According to r2SCAN+rVV10, Al-Nb co-doped m-HfO2 (P21/c), 12.5 cat% Al and 12.5 cat% Nb (σ = 0, single SQS configuration, Hf24Al4Nb4O64) has a monoclinic angle of 98.4 degrees and a volume per cation site of 33.29 Å³.

According to r2SCAN+rVV10, gallium and fluorine co-doped monoclinic Hf0.5Zr0.5O2 (P21/c) with cation-site and anion-site dopant fractions of 6.25% and 3.12% respectively (σ = 0, single SQS configuration, Hf15Zr15Ga2O62F2) has a monoclinic angle of 99.1 degrees and a volume per cation site of 34.62 Å³.

At the r2SCAN+rVV10 level, monoclinic P21/c HfO2 (lattice-matched to the polar phase's (001) plane under +3% biaxial strain, in its own preferred orientation by energy) shows a monoclinic angle of 99.6 degrees, a volume per cation site of 34.84 Å³ and a mean in-plane stress (positive if tensile) of 4.1 GPa.

At the r2SCAN+rVV10 level, monoclinic P21/c ZrO2 (lattice-matched to the polar phase's (011) plane under -3% biaxial strain, in its own preferred orientation by energy) shows a monoclinic angle of 97.8 degrees, a volume per cation site of 35.41 Å³ and a mean in-plane stress (positive if tensile) of 1.0 GPa.

According to r2SCAN+rVV10, vacancy-compensated Sr-doped ZrO2 (monoclinic, P21/c) with 9.38% Sr on cation sites and 4.69% vacancies on O sites (σ = 0, single SQS configuration, Zr29Sr3O61) has a monoclinic angle of 98.4 degrees and a volume per cation site of 35.95 Å³.

At the r2SCAN+rVV10 level, Nb-doped m-ZrO2 (space group P21/c), 12.5% Nb and 3.12% charge-compensating vacancies on the cation sites (σ = 0, single SQS configuration, Zr27Nb4O64) shows a monoclinic angle of 99.1 degrees and a volume per cation site of 34.58 Å³.

At the r2SCAN+rVV10 level, vacancy-compensated Ni-doped ZrO2 (monoclinic, P21/c) with 3.12% Ni on cation sites and 1.56% vacancies on O sites (σ = 0, single SQS configuration, Zr31NiO63) shows a monoclinic angle of 99.2 degrees, a volume per cation site of 35.05 Å³ and a net spin moment of the cell (from a start with parallel spins) of 2 μB.

According to r2SCAN+rVV10, vacancy-compensated Cr-doped ZrO2 (monoclinic, P21/c) with 6.25% Cr on cation sites and 1.56% vacancies on O sites (σ = 0, single SQS configuration, Zr30Cr2O63) has a monoclinic angle of 99.2 degrees, a volume per cation site of 34.91 Å³ and a net spin moment of the cell (from a start with parallel spins) of 6 μB.

According to r2SCAN+rVV10, vacancy-compensated Be-doped Hf0.5Zr0.5O2 (monoclinic, P21/c) with 6.25% Be on cation sites and 3.12% vacancies on O sites (σ = 0, single SQS configuration, Hf15Zr15Be2O62) has a monoclinic angle of 99.6 degrees and a volume per cation site of 34.65 Å³.

At the r2SCAN+rVV10 level, monoclinic (P21/c) HfO2 with Gd on 3.12% of the cation sites and F on 1.56% of the anion sites (stress-free, one quasi-random Hf31GdO63F cell) shows a monoclinic angle of 99.2 degrees and a volume per cation site of 34.50 Å³.

According to r2SCAN+rVV10, vacancy-compensated La-doped Hf0.75Zr0.25O2 (monoclinic, P21/c) with 12.5% La on cation sites and 3.12% vacancies on O sites (σ = 0, single SQS configuration, Hf21Zr7La4O62) has a monoclinic angle of 98.4 degrees and a volume per cation site of 35.83 Å³.

At the r2SCAN+rVV10 level, monoclinic (P21/c) HfO2 with Y on 9.38% of the cation sites and P on 9.38% of the cation sites (stress-free, one quasi-random Hf26Y3P3O64 cell) shows a monoclinic angle of 100.8 degrees and a volume per cation site of 35.17 Å³.

At the r2SCAN+rVV10 level, monoclinic (P21/c) Hf0.5Zr0.5O2 with Ca on 6.25% of the cation sites and W on 6.25% of the cation sites (stress-free, one quasi-random Hf14Zr14Ca2W2O64 cell) shows a monoclinic angle of 99.1 degrees and a volume per cation site of 34.70 Å³.

According to r2SCAN+rVV10, monoclinic ZrO2, space group P21/c, with Ti substituted on 9.38% of the cation sublattice (σ = 0, single SQS configuration, Zr29Ti3O64) has a monoclinic angle of 99.2 degrees and a volume per cation site of 34.57 Å³.

At the r2SCAN+rVV10 level, vacancy-compensated Sc-doped ZrO2 (monoclinic, P21/c) with 6.25% Sc on cation sites and 1.56% vacancies on O sites (ε_xx = ε_yy = -3% referred to the polar phase's (001) plane, this phase's own lowest-energy orientation, one SQS realization, Zr30Sc2O63) shows a monoclinic angle of 97.6 degrees, a volume per cation site of 33.60 Å³ and a mean in-plane stress (positive if tensile) of -14.1 GPa.

According to r2SCAN+rVV10, monoclinic (P21/c) ZrO2 with Y on 6.25% of the cation sites and F on 3.12% of the anion sites (stress-free, one quasi-random Zr30Y2O62F2 cell) has a monoclinic angle of 99.1 degrees and a volume per cation site of 35.49 Å³.